First-principles data

| formula | space group | method | result |
|---|---|---|---|
| tetragonal Ga2AgPd7 | I4/mmm | r2SCAN meta-GGA | electron occupation of the 4p subshell per gallium atom 2.0; Ga 4p-band center vs. EF (occupied states) -3.48 eV |
| Ta2Ni3Pt2 | C2/m | r2SCAN meta-GGA | mean Bader effective charge QB of Ta 1.55 e; mean Bader effective charge QB of Ni -0.32 e; mean Bader effective charge QB of Pt -1.08 e |
| orthorhombic NH4CsF2 | Pnma | r²SCAN shifted to the HSE06 gap | RI (long-wavelength limit) 1.46; high-frequency dielectric constant ε∞ 2.13; n at 589 nm 1.47; optical birefringence (λ → ∞) 0.013; birefringence at 589 nm 0.014; Abbe number 84 |
| monoclinic RuGdSr2O6 | P21/c | HSE06 hybrid DFT | computed band gap 2.36 eV |
| triclinic MnCuNa2Br6 | P1 | r²SCAN+U+rVV10 | mh* (13° from b) 4.7 mₑ; hole effective mass at 13° from the normal to the bc plane 15 mₑ; hole effective mass at 4 degrees from the direction perpendicular to the ab plane 28 mₑ |
| monoclinic TaFeLi4O6 | C2 | r²SCAN+U | hole eff. mass (b direction) 4.0 mₑ; effective mass of holes at an angle of 11° to [101] 4.1 mₑ; effective mass of holes at an angle of 11° to [10−1] 6.5 mₑ |
| Ti5Ge3N | P63/mcm | r2SCAN meta-GGA | electron occupation of the 2p subshell per nitrogen atom 4.1; N 2p-band center vs. EF (occupied states) -4.95 eV |
| V5Ni7 | C2/m | r2SCAN meta-GGA | electron occupation of the 3d subshell per vanadium atom 4.0; V 3d-band center vs. EF (occupied states) -2.10 eV; electron occupation of the 3d subshell per nickel atom 8.8; Ni 3d-band center vs. EF (occupied states) -2.36 eV |
| orthorhombic AlNbTa6 | Cmmm | r2SCAN meta-GGA | ρλ product along the least favorable axis 17.4 ×10⁻¹⁶ Ω m² |
| tetragonal PtNi | I4/mmm | r2SCAN meta-GGA | ratio of absorption cross-section to particle volume for a small sphere suspended in water at wavelengths of 400 to 700 nm 14 μm²/μm³; ratio of absorption cross-section to particle volume for a small sphere suspended in water at wavelengths of 700 to 1350 nm 2.8 μm²/μm³ |
| Sr2RhPtAl4 | Amm2 | r2SCAN meta-GGA | shear modulus 37.7 GPa; elastic modulus 94.1 GPa; Poisson's ratio 0.25; ρ 5.42 g/cm3; B 58.9 GPa; AU 0.83 |
| triclinic FeMg2TeO6 | P1 | r²SCAN+U shifted to the HSE06 gap | RI (long-wavelength limit) 1.91; high-frequency dielectric constant ε∞ 3.65; n at 589 nm 1.97; optical birefringence (λ → ∞) 0.027; birefringence at 589 nm 0.065; direct-transition absorption onset at α = 1 × 10⁴ cm⁻¹ 2.96 eV |